DFT (r2SCAN) gives hexagonal In₂GaAlS₆ in P6̄m2 a hole effective mass (harmonic mean over directions) of 0.989 m_0, a Voigt–Reuss–Hill shear modulus of 34.00 GPa, an E_Hill of 90.05 GPa, an elastic modulus C11 of 124.9 GPa and an elastic modulus C12 of 83.39 GPa. DFT (LDA) gives cubic Rb₄Ca₃CdCl₁₂ in Im3̄m (+1.5% [001] uniaxial strain) (remark: doubtful) a hole effective mass (harmonic mean over directions) of 1.515 m_0. RPBE gives monoclinic Sn₃Ge₂SiN₈ in Pm (-0.75% [100] uniaxial strain) (remark: doubtful) a hole effective mass (harmonic mean over directions) of 1.793 m_0. PBE+U predicts that SrAl2HfO6 in I-42m has a hole effective mass (harmonic mean over directions) of 0.994 m_0. DFT (PBEsol) predicts that orthorhombic InGa₂PAs₂ in Imm2 (-1% biaxial strain parallel to (001)) has a hole effective mass (harmonic mean over directions) of 0.067 m_0, a strain energy E_s of 1.655 meV/atom and an average in-plane stress (tensile positive) of -1.080 GPa. SCAN gives chalcopyrite MgSiN₂ (+1% [001] uniaxial strain) (remark: doubtful: the differences between the cells may be largely numerical noise or rounding) a hole effective mass (harmonic mean over directions) of 1.496 m_0. RPBE gives HfZr2SiO8 in Pmm2 a hole effective mass (harmonic mean over directions) of 1.400 m_0. GLLB-SC predicts that Cd5HgS6 in P3m1 (+1.12% shear strain between [0001] and [11-20]) has a hole effective mass (harmonic mean over directions) of 0.417 m_0.